At the HSE06@PBE level, tetragonal SrLi4S2Br2 (P4/mmm) shows a computed largest eigenvalue gap in the neighborhood of the Fermi level of 3.814 eV and a computed E_gap (HOMO-LUMO) of 3.814 eV. According to PBE, Mn substituting for Zn in CdZnTe2 (R3m) (14.3% Mn) has an a of 4.529 Å, a length of lattice vector c of 22.28 Å, an average bond length at the dopant site (4 nearest neighbors) of 2.753 Å and a ΔV/V (per-atom volumes) of 0.328 %.